Relaxed structures from a DFT study of these cases:
- N on O's site with added F near the interface of amorphous SiO2 on amorphous InGaZnO4
- N on O's site near the interface of amorphous SiO2 on amorphous InGaZnO4

They can include metastable forms and reference structures, such as a clean host or a free molecule. Learned potentials proposed many of the starting structures, and made any amorphous part.

A periodic cell (FGa20In20NO149Si35Zn20, charge +3, net moment 1 μB), relaxed in HSE06:
246
Lattice="11 0 0 0 11 0 0 0 26.3236" pbc="T T T"
Si 9.455 10.097 0.144
O 7.809 10.161 0.313
Zn 8.969 2.09 0.37
O 10.132 0.543 0.503
O 6.868 1.972 0.497
Zn 0.495 5.789 0.521
O 1.979 2.572 0.636
O 1.547 7.524 0.576
Ga 6.319 0.231 0.65
O 4.728 3.667 0.666
In 5.389 5.822 0.924
O 9.587 6.049 0.944
O 2.59 10.696 0.998
O 6.684 7.475 1.071
O 10.074 9.013 1.179
In 1.022 0.917 1.565
O 9.129 3.304 1.857
In 8.646 7.547 1.867
Zn 2.947 3.73 1.974
Ga 0.812 8.577 2.054
O 1.052 4.812 2.223
O 5.847 10.887 2.372
O 4.244 5.419 2.645
Zn 4.426 9.458 2.643
Ga 10.643 3.715 2.765
O 2.554 8.551 2.888
Zn 7.881 2.571 3.018
O 0.627 10.349 3.027
O 0.395 2.089 3.17
O 10.78 7.508 3.228
O 3.305 2.539 3.476
O 8.104 8.631 3.521
Zn 7.444 10.41 3.494
O 6.197 2.931 3.714
Zn 3.509 6.998 3.679
Ga 5.424 4.6 3.849
O 6.961 5.604 3.832
O 8.55 0.99 3.906
In 4.982 1.285 3.963
Zn 0.649 5.915 3.955
O 5.044 8.158 4.088
Ga 2.091 10.015 4.146
O 3.779 10.623 4.107
O 10.134 4.531 4.41
In 10.553 0.75 4.579
Zn 6.746 7.483 4.64
In 9.751 8.291 4.903
O 2.254 6.286 4.968
Ga 2.496 2.286 5.106
O 6.363 10.993 5.065
O 1.529 0.735 5.406
In 8.261 5.069 5.396
O 4.623 4.625 5.488
Zn 5.059 9.601 5.508
O 1.522 9.156 5.626
O 9.68 10.167 5.745
O 8.293 7.074 5.776
O 4.146 1.879 5.991
O 1.691 3.706 5.978
In 7.937 0.842 6.141
Zn 10.759 3.698 6.193
O 10.903 6.98 6.163
O 9.82 1.943 6.258
Ga 3.006 5.061 6.299
Ga 1.596 7.567 6.474
Ga 5.265 3.298 6.761
O 6.987 4.054 6.768
O 6.075 8.378 6.847
O 3.879 10.055 7.046
O 9.423 4.803 7.271
In 1.818 10.569 7.255
O 6.187 1.617 7.384
O 2.917 6.63 7.376
Zn 4.378 8.042 7.645
Ga 4.502 0.703 7.656
Ga 9.952 6.588 7.694
Zn 9.868 9.844 7.723
O 3.771 3.966 7.793
O 7.909 10.549 7.875
Ga 7.331 8.73 8.116
Zn 10.395 1.749 8.327
O 9.094 8.115 8.265
O 1.341 8.677 8.251
O 2.805 1.194 8.438
Ga 7.949 3.86 8.379
O 0.172 0.023 8.46
N 5.582 6.042 8.561
O 6.699 6.265 8.602
O 8.568 2.136 8.727
Ga 2.523 2.999 8.714
O 0.667 3.23 8.854
O 0.329 6.125 8.879
Ga 7.052 0.834 9.015
O 5.247 0.275 9.332
In 2.156 7.103 9.481
O 4.045 7.946 9.483
O 6.564 3.387 9.623
Ga 10.774 4.612 9.749
O 8.901 4.811 9.858
O 6.861 8.824 9.929
Zn 0.825 9.604 10.057
In 4.87 9.536 10.412
O 3.254 3.047 10.497
F 3.087 5.556 10.562
Zn 5.112 4.042 10.697
O 7.638 0.502 10.758
O 2.763 10.092 10.978
In 2.892 1.09 11.098
In 7.867 2.561 11.075
O 10.273 10.205 11.051
O 6.185 5.729 11.249
O 1.255 7.957 11.233
In 8.329 9.539 11.202
Ga 8.025 5.654 11.325
O 9.834 2.309 11.483
O 0.366 4.884 11.465
Zn 2.189 4.192 11.725
O 8.851 7.233 11.835
Ga 10.541 0.745 12.062
O 1.22 1.46 12.219
O 5.892 2.619 12.188
O 5.273 10.85 12.232
O 4.7 8.282 12.274
O 8.137 4.202 12.517
In 0.081 6.831 12.519
Ga 5.376 6.592 12.607
Zn 10.218 3.765 12.756
In 2.565 8.805 12.82
Si 5.221 1.314 12.955
O 3.654 1.635 13.058
O 4.272 5.341 13.207
O 7.441 9.575 13.332
Ga 5.606 9.435 13.467
O 2.092 6.837 13.573
O 9.862 10.967 13.641
O 2.129 4.171 13.662
Zn 8.43 7.837 13.739
O 10.238 5.471 13.834
O 10.304 8.33 13.857
O 1.327 10.026 13.919
In 6.853 3.367 14.064
Si 2.925 5.525 14.095
O 6.472 7.144 14.074
In 1.899 2.09 14.166
Zn 7.902 0.264 14.34
O 6.068 1.263 14.31
O 10.911 2.707 14.29
Si 10.799 9.795 14.34
O 8.422 2.128 14.524
O 4.145 9.419 14.568
Si 9.729 2.586 15.356
O 6.406 4.796 15.35
Si 9.812 5.505 15.374
O 8.508 6.519 15.434
Si 6.862 6.302 15.464
O 3.323 5.649 15.649
O 9.323 4.057 15.903
O 10.411 9.947 15.922
O 2.234 2.053 16.115
Si 4.13 9.738 16.18
O 0.039 5.97 16.276
O 5.547 10.489 16.401
O 10.071 1.521 16.501
O 8.029 10.938 16.523
O 2.853 10.579 16.623
O 6.39 7.079 16.773
Si 9.655 0.002 16.87
O 4.375 3.733 17.121
O 4.172 8.405 17.055
Si 3.506 5.088 17.157
Si 6.607 0.258 17.326
Si 2.531 1.03 17.294
O 6.293 1.843 17.387
O 2.011 4.913 17.755
Si 0.562 5.635 17.762
Si 5.203 7.435 17.822
Si 4.978 2.566 18.05
O 4.347 6.103 18.108
O 3.837 1.437 18.178
O 1.312 0.907 18.332
O 0.641 7.099 18.426
O 9.968 10.755 18.416
O 10.511 4.68 18.533
O 6.671 10.64 18.802
O 5.901 8.132 19.117
Si 10.98 0.769 19.211
O 10.151 2.148 19.35
O 5.423 3.157 19.484
O 2.714 8.229 19.644
Si 10.337 3.681 19.79
Si 1.282 7.501 19.829
Si 6.033 9.595 19.856
O 4.523 9.992 20.284
O 3.166 4.02 20.505
O 0.361 0.173 20.65
O 0.32 8.531 20.61
O 0.667 3.699 20.686
Si 4.746 3.882 20.749
O 9.066 4.173 20.684
O 1.527 6.163 20.68
O 5.303 5.391 20.94
Si 3.475 8.933 20.887
Si 1.842 4.664 21.141
O 6.874 9.681 21.224
Si 0.779 9.843 21.448
O 2.37 9.737 21.748
O 4.192 7.76 21.759
O 5.001 3.021 22.092
Si 5.097 6.474 22.116
Si 8.831 4.019 22.268
O 6.579 6.987 22.447
O 7.567 3.088 22.593
O 1.978 4.758 22.747
Si 6.925 10.36 22.711
O 6.204 0.81 22.778
O 10.211 3.478 22.904
O 9.039 8.069 22.875
O 0.03 9.836 22.861
Si 6.167 2.397 23.008
O 8.507 10.646 22.994
O 8.607 5.446 23.06
Si 7.957 6.94 23.239
O 4.418 5.688 23.392
Si 9.571 9.514 23.409
O 6.338 9.379 23.831
Si 2.962 5.183 23.931
Si 10.639 3.488 24.454
O 5.824 2.732 24.573
O 0.821 2.406 24.655
O 2.376 6.467 24.75
O 7.684 6.977 24.846
O 3.037 3.839 24.864
O 9.746 9.519 25.013
O 3.051 1.034 25.093
O 10.935 4.943 25.133
O 9.2 3.165 25.186
O 2.809 9.208 25.192
Si 2.286 2.473 25.356
In 8.736 5.257 25.598
In 6.237 8.455 25.596
Si 2.749 7.676 25.77
Si 3.317 10.615 25.882
Si 6.002 3.217 26.098
O 4.951 10.373 26.101
O 6.853 4.61 26.221
O 4.301 7.363 26.252

A periodic cell (FGa20In20NO149Si35Zn20, charge +3, net moment 1 μB), relaxed in HSE06:
246
Lattice="11 0 0 0 11 0 0 0 26.3236" pbc="T T T"
Si 9.348 10.088 0.107
O 4.682 10.275 0.127
O 7.685 10.065 0.168
O 6.704 1.881 0.393
Zn 0.451 5.726 0.501
O 1.596 7.396 0.52
O 9.902 0.559 0.568
Zn 8.748 2.159 0.567
O 4.594 3.681 0.631
Ga 6.24 0.144 0.693
O 1.968 2.362 0.66
O 1.961 10.288 0.731
In 5.384 5.794 0.903
O 9.54 6.006 0.939
O 6.637 7.496 1.107
O 10.02 9.034 1.149
In 0.819 0.797 1.539
In 8.63 7.568 1.795
Ga 1.021 8.633 1.881
Zn 2.924 3.558 1.952
O 1.074 4.688 2.147
O 9.093 3.204 2.152
O 6.152 10.803 2.473
O 4.394 5.52 2.685
Zn 4.694 9.442 2.716
Ga 10.721 3.601 2.844
O 2.784 8.533 2.785
O 0.034 7.482 3.086
O 0.691 10.23 3.113
O 0.48 1.973 3.198
O 6.088 2.84 3.204
O 3.664 10.965 3.44
Zn 7.935 2.472 3.469
O 8.219 8.508 3.595
O 3.366 2.913 3.717
Ga 5.51 4.495 3.739
Zn 3.724 7.077 3.688
Zn 0.871 5.888 3.782
Zn 7.564 10.304 3.751
O 7.051 5.545 3.908
In 5.132 1.213 3.983
Ga 2.298 9.968 4.036
O 8.699 0.836 4.185
O 5.201 8.268 4.31
O 10.459 4.476 4.52
In 10.762 0.632 4.67
Zn 6.894 7.37 4.715
In 9.993 8.191 4.755
O 2.444 6.197 4.889
Ga 2.71 2.232 5.244
In 8.473 4.908 5.297
O 6.393 10.942 5.251
O 1.796 0.665 5.457
O 4.904 4.582 5.498
O 7.452 3.04 5.582
O 2.422 9.072 5.611
O 8.601 6.921 5.803
O 10.205 9.934 5.777
Zn 5.241 9.455 5.94
O 4.401 1.866 6.014
Ga 3.246 5.071 6.103
O 0.179 7.009 6.094
In 8.075 1.064 6.301
O 10.255 1.867 6.309
Zn 10.917 3.681 6.359
Ga 5.769 3.157 6.473
Ga 1.879 7.553 6.468
O 2.112 3.607 6.557
O 6.211 8.067 7.061
In 2.109 10.49 7.241
O 9.426 4.753 7.282
O 3.112 6.411 7.403
Ga 9.938 6.626 7.443
O 4.228 10.141 7.489
O 6.275 1.659 7.638
O 6.648 4.666 7.622
Zn 10.046 9.808 7.712
Ga 4.622 0.878 7.883
O 8.065 10.616 7.9
O 4.604 4.05 7.962
Zn 4.954 7.011 8.048
O 1.6 8.605 8.096
Ga 7.484 8.823 8.137
N 5.475 5.023 8.186
O 2.845 1.351 8.311
Zn 10.551 1.63 8.319
O 9.203 8.12 8.269
O 8.706 2.156 8.404
Ga 2.362 3.087 8.497
O 0.429 10.94 8.459
Ga 8.107 3.883 8.675
O 0.352 6.149 8.727
O 0.565 3.291 8.866
Ga 7.242 1.193 9.236
In 2.081 7.118 9.448
Ga 10.721 4.753 9.7
O 4.173 7.618 9.733
O 5.031 0.605 9.777
O 6.881 3.058 9.908
O 8.886 5.027 9.901
O 6.839 8.925 9.867
In 4.823 9.564 10.125
Zn 0.93 9.796 10.121
O 3.257 3.235 10.213
Zn 5.218 3.794 10.57
O 6.037 5.69 10.812
O 7.675 0.544 10.882
In 3.172 1.191 10.913
F 3.055 5.743 10.867
O 2.821 10.165 10.884
O 10.284 10.437 10.876
O 1.277 8.085 11.143
In 8.398 9.553 11.164
Ga 7.837 5.788 11.303
O 9.699 2.557 11.405
O 0.387 5.016 11.387
Ga 4.696 6.726 11.477
Zn 2 3.932 11.585
O 1.283 1.817 11.849
O 8.769 7.309 11.755
Ga 10.569 1.001 11.855
In 7.695 2.437 11.862
O 4.765 8.523 12.131
O 5.594 2.578 12.201
In 0.18 6.93 12.472
O 7.735 4.487 12.63
Zn 10.19 3.975 12.655
In 2.66 9.007 12.848
O 3.514 1.25 13.018
O 4.507 5.685 13.107
O 7.592 9.526 13.1
O 9.9 0.154 13.411
O 2.184 6.914 13.427
O 5.849 0.218 13.547
Si 5.033 1.617 13.458
O 2.36 4.197 13.467
O 10.385 8.487 13.643
Ga 5.746 9.234 13.646
O 10.157 5.618 13.723
Zn 8.496 7.864 13.699
O 1.323 10.286 13.756
Si 3.056 5.613 13.927
In 1.818 2.109 14.02
In 6.062 4.292 13.966
Zn 7.822 0.208 14.083
O 8.152 2.112 14.073
O 10.772 2.748 14.085
Si 10.788 9.979 14.133
O 6.542 7.707 14.454
O 4.044 9.265 14.549
O 5.149 2.618 14.682
Si 9.43 2.586 14.996
Si 9.718 5.51 15.28
O 3.374 5.634 15.501
O 8.609 6.707 15.492
O 9.054 4.067 15.551
O 6.364 5.306 15.633
Si 6.949 6.761 15.716
O 10.303 10.062 15.689
O 2.099 2.053 15.966
Si 4.021 9.729 16.131
O 9.731 1.585 16.215
O 0.011 5.733 16.179
O 5.379 10.602 16.254
O 7.863 10.853 16.411
O 2.714 10.563 16.515
Si 9.484 0.052 16.664
Si 3.551 5.118 17.038
O 4.373 3.75 17.068
O 6.601 7.452 17.114
O 4.183 8.502 17.142
Si 2.429 1.045 17.151
Si 6.475 0.206 17.263
O 6.261 1.795 17.415
O 2.056 4.939 17.643
Si 0.557 5.533 17.68
Si 5.199 7.525 17.933
O 3.741 1.444 18.026
Si 4.921 2.549 17.972
O 4.401 6.134 17.971
O 1.196 0.976 18.181
O 9.87 10.788 18.188
O 0.572 7.014 18.323
O 10.541 4.572 18.494
O 6.448 10.512 18.716
Si 10.877 0.742 19.051
O 10.02 2.09 19.284
O 5.319 3.114 19.436
O 5.682 8.086 19.375
O 2.599 8.104 19.659
Si 10.285 3.599 19.758
Si 1.145 7.398 19.769
Si 5.843 9.617 19.924
O 0.277 0.064 20.443
O 3.079 4.039 20.416
O 4.325 9.988 20.362
O 0.155 8.432 20.513
O 1.301 6.049 20.631
O 0.601 3.536 20.677
Si 4.653 3.872 20.68
O 9.045 4.133 20.677
O 5.228 5.376 20.89
Si 3.322 8.847 20.909
Si 1.732 4.575 21.094
Si 0.604 9.765 21.324
O 6.712 9.787 21.266
O 2.165 9.616 21.733
O 4.041 7.689 21.807
O 4.88 3.02 22.035
Si 4.987 6.414 22.102
Si 8.758 3.979 22.254
O 7.449 3.098 22.547
O 6.453 6.958 22.483
O 1.896 4.643 22.695
O 10.802 9.878 22.698
Si 6.728 10.395 22.783
O 6.039 0.852 22.855
O 8.882 8.077 22.896
Si 6.037 2.446 22.991
O 10.078 3.378 22.962
O 8.547 5.425 23.027
O 8.302 10.641 23.114
Si 7.855 6.892 23.232
O 4.338 5.544 23.344
Si 9.424 9.531 23.398
Si 2.9 4.996 23.884
O 6.067 9.426 23.88
O 5.695 2.857 24.532
Si 10.519 3.377 24.513
O 0.682 2.272 24.733
O 2.325 6.259 24.738
O 2.933 3.629 24.793
O 7.595 6.912 24.848
O 9.756 9.555 24.98
O 2.923 0.839 25.115
O 10.854 4.849 25.137
O 2.85 9.009 25.055
O 9.098 3.102 25.296
Si 2.184 2.296 25.358
In 8.673 5.213 25.597
In 6.173 8.408 25.59
Si 2.764 7.499 25.675
Si 3.106 10.4 25.883
Si 5.88 3.187 26.094
O 4.327 7.218 26.117
O 6.816 4.527 26.303

A periodic cell (FGa20In20NO149Si35Zn20, charge +2), relaxed in HSE06:
246
Lattice="11 0 0 0 11 0 0 0 26.3236" pbc="T T T"
Si 9.326 10.085 0.102
O 4.742 10.288 0.062
O 7.635 9.947 0.179
O 6.731 1.88 0.405
O 9.758 0.544 0.483
O 1.548 7.474 0.509
Zn 8.847 2.155 0.585
O 4.672 3.727 0.577
Zn 0.429 5.787 0.563
Ga 6.289 0.141 0.699
O 2.182 2.474 0.74
In 5.385 5.791 0.831
O 2.101 10.41 0.812
O 9.515 6.034 0.965
O 6.584 7.484 1.124
O 10.009 9.034 1.169
In 8.58 7.599 1.786
Ga 0.922 8.718 1.868
Zn 3.019 3.84 1.956
In 1.918 0.971 2.192
O 9.086 3.174 2.221
O 1.062 4.702 2.181
O 6.079 10.752 2.47
O 4.332 5.392 2.622
Zn 4.659 9.333 2.646
O 2.78 8.429 2.787
Ga 10.737 3.549 2.858
O 0.028 7.489 3.099
O 6.046 2.76 3.211
O 0.782 10.213 3.161
O 3.524 10.903 3.315
O 0.505 1.97 3.353
Zn 7.909 2.379 3.476
O 3.179 2.53 3.486
O 8.183 8.499 3.611
Ga 5.572 4.463 3.675
Zn 3.706 6.965 3.694
O 7.055 5.534 3.844
Zn 0.826 5.889 3.834
Zn 7.438 10.248 3.831
In 5.054 1.122 3.967
Ga 2.307 9.755 4.11
O 8.615 0.746 4.283
O 5.169 8.185 4.264
O 10.43 4.466 4.516
In 10.716 0.547 4.668
Zn 6.86 7.338 4.721
In 9.95 8.134 4.757
O 2.434 6.14 4.91
Ga 2.611 2.184 5.204
In 8.464 4.877 5.255
O 6.192 10.838 5.257
O 4.819 4.518 5.363
O 1.804 0.555 5.46
O 7.398 3.049 5.577
O 2.651 8.978 5.695
O 8.549 6.887 5.787
O 10.472 9.801 5.775
O 4.337 1.847 5.941
Zn 5.095 9.312 5.988
O 0.157 6.933 6.081
Ga 3.216 5.003 6.172
O 10.21 1.81 6.318
Zn 10.903 3.617 6.321
In 8.03 1.099 6.378
Ga 5.688 3.182 6.429
O 1.979 3.547 6.385
Ga 1.851 7.507 6.474
O 6.114 7.936 7.076
O 9.347 4.71 7.263
In 2.047 10.469 7.272
O 3.027 6.386 7.434
Ga 9.93 6.561 7.459
O 6.207 1.661 7.616
O 4.208 10.092 7.643
O 8.117 10.441 7.644
O 6.371 4.49 7.721
Zn 10.026 9.745 7.675
Ga 4.561 0.882 7.811
O 4.155 3.981 7.757
Ga 7.454 8.74 8.049
Zn 4.951 6.777 8.111
O 1.514 8.585 8.075
O 2.809 1.331 8.271
Zn 10.484 1.627 8.339
O 9.17 8.035 8.266
O 8.592 2.106 8.408
N 5.143 4.784 8.449
Ga 2.442 3.102 8.483
O 0.364 10.927 8.476
Ga 8.02 3.878 8.628
O 0.328 6.106 8.73
O 0.601 3.271 8.828
Ga 6.988 1.314 9.361
In 2.057 7.102 9.429
O 5.069 0.673 9.745
Ga 10.714 4.69 9.693
O 4.146 7.611 9.724
O 6.819 8.996 9.779
O 8.875 4.991 9.866
In 4.767 9.585 9.931
O 6.88 3.108 9.987
Zn 0.905 9.82 10.115
O 3.256 3.207 10.25
Zn 5.203 3.988 10.372
F 3.067 5.734 10.845
O 6.107 5.842 10.811
O 2.823 10.207 10.816
O 7.665 0.601 10.896
O 10.275 10.451 10.914
In 3.194 1.218 10.957
O 1.281 8.109 11.121
In 8.362 9.61 11.084
Ga 7.893 5.812 11.287
O 9.723 2.576 11.421
O 0.392 5.022 11.37
Ga 4.713 6.803 11.464
Zn 2.03 3.975 11.579
O 8.855 7.322 11.73
Ga 10.578 1.014 11.883
O 1.291 1.815 11.9
In 7.715 2.5 11.899
O 4.748 8.593 12.096
O 5.616 2.626 12.248
In 0.135 6.968 12.427
O 7.757 4.541 12.638
Zn 10.247 3.985 12.671
In 2.668 9.021 12.809
O 3.543 1.25 13.048
O 7.59 9.546 13.026
O 4.494 5.741 13.082
O 9.911 0.172 13.446
O 2.164 6.943 13.405
Si 5.06 1.649 13.486
O 2.369 4.224 13.468
O 5.882 0.251 13.581
Ga 5.743 9.283 13.601
O 10.198 5.629 13.728
Zn 8.495 7.908 13.658
O 10.387 8.499 13.675
O 1.335 10.285 13.742
In 6.021 4.319 13.906
Si 3.047 5.656 13.909
Zn 7.86 0.223 14.03
In 1.843 2.136 14.032
O 8.172 2.135 14.087
O 10.789 2.768 14.115
Si 10.806 9.988 14.15
O 6.552 7.763 14.425
O 4.049 9.296 14.529
O 5.137 2.65 14.714
Si 9.441 2.614 15.016
Si 9.722 5.538 15.272
O 3.369 5.671 15.485
O 8.603 6.729 15.456
O 9.066 4.096 15.565
O 6.344 5.342 15.571
Si 6.944 6.79 15.671
O 10.344 10.093 15.713
O 2.073 2.072 15.988
Si 4.03 9.753 16.108
O 9.735 1.615 16.241
O 10.994 5.777 16.201
O 5.386 10.624 16.251
O 7.881 10.864 16.41
O 2.726 10.589 16.509
Si 9.498 0.076 16.673
Si 3.552 5.147 17.018
O 4.372 3.779 17.059
O 6.601 7.465 17.08
O 4.183 8.521 17.116
Si 6.49 0.23 17.245
Si 2.434 1.061 17.162
O 6.273 1.82 17.395
O 2.059 4.965 17.63
Si 0.56 5.559 17.688
Si 5.205 7.548 17.903
O 3.755 1.472 18.02
Si 4.934 2.576 17.951
O 4.402 6.16 17.955
O 1.222 0.966 18.218
O 9.876 10.811 18.2
O 0.585 7.037 18.341
O 10.562 4.591 18.516
O 6.463 10.543 18.703
Si 10.889 0.747 19.073
O 10.047 2.107 19.306
O 5.692 8.113 19.343
O 5.349 3.143 19.412
O 2.619 8.143 19.656
Si 10.316 3.615 19.78
Si 1.179 7.411 19.78
Si 5.865 9.637 19.904
O 3.104 3.989 20.435
O 4.354 10.016 20.36
O 0.259 0.056 20.469
O 1.377 6.049 20.612
O 0.187 8.421 20.552
O 0.633 3.546 20.694
Si 4.687 3.879 20.671
O 9.095 4.155 20.719
O 5.203 5.404 20.867
Si 3.345 8.882 20.908
Si 1.774 4.576 21.105
O 6.752 9.791 21.233
Si 0.618 9.766 21.355
O 2.189 9.651 21.734
O 4.064 7.722 21.8
O 4.972 3.04 22.019
Si 4.998 6.436 22.09
Si 8.822 3.978 22.299
O 6.482 6.944 22.436
O 7.54 3.052 22.557
O 1.929 4.677 22.702
O 10.828 9.855 22.738
O 6.076 0.842 22.831
Si 6.757 10.379 22.76
O 8.902 8.051 22.861
Si 6.107 2.434 22.981
O 10.156 3.417 23.012
O 8.55 5.415 23.074
O 8.328 10.613 23.11
Si 7.856 6.894 23.232
O 4.36 5.584 23.347
Si 9.437 9.491 23.414
O 6.077 9.392 23.822
Si 2.918 5.051 23.899
O 5.763 2.851 24.515
Si 10.575 3.431 24.576
O 2.333 6.334 24.718
O 0.742 2.351 24.845
O 2.97 3.701 24.819
O 7.572 6.942 24.842
O 9.709 9.44 24.998
O 2.985 0.911 25.133
O 2.817 9.08 25.068
O 10.896 4.923 25.169
O 9.145 3.168 25.333
Si 2.253 2.361 25.435
In 8.705 5.261 25.586
In 6.163 8.456 25.592
Si 2.733 7.567 25.683
Si 3.144 10.462 25.888
Si 5.96 3.191 26.073
O 4.291 7.272 26.143
O 6.878 4.542 26.28

A periodic cell (FGa20In20NO149Si35Zn20, charge +2, net moment 2 μB), relaxed in HSE06:
246
Lattice="11 0 0 0 11 0 0 0 26.3236" pbc="T T T"
Si 9.421 10.069 0.151
O 7.769 10.121 0.282
Zn 8.929 2.086 0.359
O 10.067 0.531 0.497
O 6.836 1.948 0.476
O 1.972 2.527 0.626
O 4.692 3.668 0.637
Zn 0.492 5.795 0.553
O 1.565 7.516 0.556
Ga 6.309 0.205 0.702
O 2.416 10.609 0.899
In 5.393 5.81 0.956
O 9.584 6.066 0.971
O 6.684 7.467 1.108
O 10.061 9.009 1.19
In 0.963 0.892 1.556
O 9.141 3.321 1.828
In 8.647 7.562 1.917
Zn 2.944 3.704 1.964
Ga 0.877 8.589 2.036
O 1.075 4.784 2.21
O 5.942 10.87 2.441
O 4.269 5.426 2.675
Zn 4.548 9.416 2.714
Ga 10.658 3.7 2.763
O 2.633 8.552 2.863
Zn 7.881 2.613 2.995
O 0.646 10.312 3.009
O 0.353 2.053 3.157
O 10.857 7.472 3.188
O 3.281 2.514 3.447
O 6.152 2.961 3.56
O 8.148 8.657 3.579
Zn 3.555 7.019 3.709
Zn 7.51 10.451 3.692
Ga 5.452 4.625 3.883
O 6.987 5.631 3.869
O 8.531 1.113 4.012
In 4.998 1.3 3.956
Zn 0.71 5.888 3.981
Ga 2.124 10.028 4.126
O 3.815 10.629 4.079
O 5.105 8.154 4.157
O 10.195 4.501 4.414
In 10.535 0.765 4.63
Zn 6.816 7.506 4.756
In 9.881 8.264 4.875
O 2.327 6.253 4.975
Ga 2.512 2.256 5.094
O 6.37 0.101 5.171
O 1.543 0.704 5.357
In 8.33 5.027 5.36
O 4.694 4.639 5.552
O 1.568 9.109 5.576
Zn 5.073 9.625 5.575
O 9.803 10.115 5.688
O 8.434 7.03 5.774
O 4.177 1.905 5.934
O 1.727 3.685 5.968
O 10.999 6.919 6.14
In 7.817 1.261 6.229
O 9.877 1.944 6.33
Zn 10.814 3.693 6.284
Ga 3.03 5.014 6.318
O 7.179 3.608 6.498
Ga 1.67 7.561 6.495
Ga 5.263 3.273 6.784
O 6.137 8.344 6.811
O 3.872 10.036 7.026
In 1.807 10.526 7.218
O 9.432 4.806 7.261
O 2.946 6.555 7.403
O 6.056 1.659 7.544
Ga 9.942 6.62 7.627
Zn 9.833 9.928 7.632
Ga 4.446 0.661 7.657
Zn 4.639 7.597 7.721
O 7.891 10.623 7.802
O 3.779 3.922 7.871
N 5.834 5.846 8.143
O 7.063 5.936 8.14
Ga 7.38 8.77 8.071
O 9.138 8.173 8.225
O 1.358 8.654 8.21
O 2.744 1.173 8.255
Ga 7.956 3.942 8.344
Zn 10.344 1.726 8.393
O 0.162 0.002 8.478
O 8.497 2.172 8.734
Ga 2.479 2.904 8.739
O 0.618 3.243 8.781
O 0.323 6.147 8.851
Ga 6.989 0.766 9.034
O 5.198 0.185 9.314
In 2.126 7.112 9.467
O 4.049 7.838 9.494
O 6.548 3.595 9.634
Ga 10.811 4.634 9.731
O 8.959 4.81 9.861
Zn 5.156 4.894 9.922
O 6.874 8.869 9.858
Zn 0.815 9.659 10.044
F 3.251 5.433 10.407
In 4.822 9.476 10.353
O 3.034 2.865 10.513
O 7.579 0.556 10.767
O 2.673 10.067 10.959
In 7.801 2.633 11.053
In 8.331 9.583 11.139
O 10.28 10.253 11.096
Ga 8.068 5.78 11.202
O 6.257 6.059 11.154
O 1.25 7.932 11.216
In 2.981 1.022 11.359
O 0.435 4.889 11.452
O 9.773 2.305 11.552
Zn 2.259 4.136 11.711
O 8.957 7.301 11.75
O 4.968 0.061 12.067
Ga 10.55 0.772 12.133
O 4.728 8.436 12.298
O 1.242 1.418 12.402
O 8.158 4.35 12.427
In 0.071 6.846 12.514
O 6.14 2.538 12.573
Ga 5.439 6.753 12.61
Zn 10.233 3.812 12.72
In 2.56 8.812 12.813
Si 5.222 1.32 13.102
O 7.402 9.573 13.135
O 4.316 5.509 13.207
O 3.724 1.835 13.334
Ga 5.552 9.75 13.472
O 2.162 4.239 13.648
O 2.071 6.882 13.591
Zn 8.409 7.899 13.628
O 9.852 10.977 13.71
O 10.19 5.5 13.838
O 10.262 8.325 13.896
In 6.999 3.721 14.032
O 6.63 7.099 14.047
O 1.304 9.973 13.954
Si 2.955 5.597 14.081
Zn 7.94 0.238 14.27
O 5.974 0.514 14.284
In 1.851 2.214 14.273
O 10.803 2.729 14.303
Si 10.784 9.776 14.387
O 8.24 2.156 14.589
O 4.107 9.387 14.596
Si 9.611 2.589 15.36
Si 9.813 5.524 15.395
O 6.423 4.899 15.498
Si 6.928 6.407 15.526
O 3.328 5.664 15.647
O 8.566 6.571 15.585
O 9.242 4.082 15.884
O 10.398 9.943 15.968
O 2.09 2.111 16.23
Si 4.044 9.705 16.201
O 0.108 5.877 16.254
O 9.964 1.519 16.501
O 5.463 10.372 16.589
O 2.8 10.622 16.602
O 7.975 10.875 16.55
O 6.354 7.284 16.724
Si 9.592 10.988 16.887
O 4.364 3.705 17.077
Si 3.544 5.089 17.139
O 4 8.36 17.079
Si 2.47 1.038 17.337
Si 6.568 0.211 17.365
O 6.238 1.797 17.355
O 2.068 4.935 17.793
Si 0.597 5.603 17.76
Si 5.152 7.489 17.8
Si 4.949 2.55 18.031
O 4.439 6.072 18.075
O 3.785 1.451 18.206
O 1.281 0.847 18.4
O 0.617 7.077 18.413
O 9.909 10.749 18.435
O 10.547 4.638 18.521
O 6.673 10.691 18.885
O 5.84 8.182 19.105
Si 10.927 0.74 19.243
O 10.116 2.131 19.367
O 5.413 3.167 19.451
O 2.687 8.198 19.655
Si 10.345 3.661 19.79
Si 1.25 7.478 19.823
Si 5.994 9.62 19.884
O 4.477 10 20.311
O 3.174 4.038 20.508
O 0.284 8.508 20.598
O 0.282 0.146 20.69
O 0.682 3.649 20.677
Si 4.755 3.885 20.73
O 9.087 4.186 20.682
O 1.474 6.134 20.673
O 5.32 5.391 20.93
Si 3.443 8.915 20.896
Si 1.831 4.644 21.139
O 6.819 9.656 21.265
Si 0.735 9.81 21.457
O 2.327 9.712 21.75
O 4.166 7.74 21.76
O 5.017 3.01 22.061
Si 5.079 6.458 22.116
Si 8.833 4.012 22.264
O 6.546 6.986 22.482
O 7.58 3.056 22.561
O 1.951 4.742 22.742
Si 6.893 10.345 22.745
O 6.19 0.804 22.802
O 10.215 3.486 22.906
O 9.004 8.043 22.885
O 0.004 9.784 22.877
Si 6.171 2.396 22.999
O 8.481 10.617 23.011
O 8.576 5.428 23.053
Si 7.929 6.912 23.261
O 4.398 5.643 23.369
Si 9.541 9.482 23.426
Si 2.949 5.142 23.926
O 6.297 9.385 23.875
Si 10.623 3.481 24.464
O 5.83 2.77 24.553
O 0.794 2.382 24.658
O 3.02 3.788 24.837
O 2.378 6.425 24.751
O 7.669 6.947 24.868
O 9.727 9.483 25.024
O 3.044 0.999 25.071
O 2.853 9.158 25.133
O 9.172 3.159 25.172
O 10.92 4.926 25.161
Si 2.268 2.43 25.349
In 6.239 8.447 25.637
In 8.731 5.243 25.652
Si 2.769 7.644 25.752
Si 3.276 10.573 25.866
Si 5.98 3.21 26.097
O 4.319 7.324 26.232
O 4.899 10.358 26.197
O 6.851 4.588 26.264
